Calculations on the (111) surface of Cs2HgNiCl6 (I4/mmm) with r2SCAN+rVV10 yield an electron affinity (semilocal DFT) of 5.06 eV and a semi-local DFT ionization potential (IP) of 5.97 eV. With HSE06 with spin-orbit coupling where it matters, averaged at 300 K, over all directions, we obtain for ordered CuGa0.5Al0.5Se2 (I-4) a ⟨m_h*⟩ (HSE06) of 0.72 m_e. Calculations on CdIn2GeN4 (I-42m) with G0W0 with spin-orbit coupling yield a calculated E_gap of 1.04 eV. Calculations on the (100) facet of CoTi4S8 (C2/m) with r2SCAN meta-GGA yield a γ_surf of 0.49 J m⁻². With r2SCAN meta-GGA, we obtain for Sc2SnO5 (Cmcm) a G-modulus of 65 GPa and a Young's modulus of elasticity of 173 GPa. Calculations on AcMgGa2 (Pnma) with DFT (PBEsol) yield a theoretical density of 6.62 g/cm^3, a decomposition energy (negative if stable) of 23 meV per atom and a DOS(E_F) of 0.51 per eV per atom. Calculations on Hf3V2Ge3 (P6_3/mcm) with r2SCAN+rVV10 yield a magnetic moment of 0.00 μ_B/atom. Calculations on CuMnHfSe4 (Imma) with r2SCAN meta-GGA yield a magnetic moment of 0.57 μ_B/atom. With r2SCAN+rVV10, we obtain for the (001) facet of PuNi2Ga (Pmma) a WF of 3.55 eV. With r2SCAN meta-GGA, we obtain for the (001) surface of GeIrSe (P21) (remark: may be polar) a γ_surf of 1.07 J m⁻². Calculations on TaVW (I4mm) with r2SCAN meta-GGA yield a G-modulus of 46 GPa and a Young's modulus of elasticity of 130 GPa. Calculations on ordered MgTe0.5Se0.5 (R3m) with HSE06+D3 yield a calculated E_g (direct) of 2.75 eV, a calculated E_g (with SOC) of 2.45 eV, a theoretical density of 3.73 g/cm^3 and a decomposition energy (negative if stable) of 104 meV per atom. Calculations on SrSc7Hf16N16 (Fmmm) with r2SCAN meta-GGA yield a G-modulus of 103 GPa and a Young's modulus of elasticity of 256 GPa. With r2SCAN+rVV10, we obtain for La2ZrO5 (Pnma) a cell volume per atom of 16.4 Å3/atom. Calculations on LuBiO3 (R3c) with HSE06 hybrid DFT yield a cell volume per atom of 15.7 Å3/atom. Calculations on CuMnCl3 (R-3) with r2SCAN+U+rVV10 yield a theoretical density of 3.58 g/cm^3 and a decomposition energy (negative if stable) of 18 meV per atom.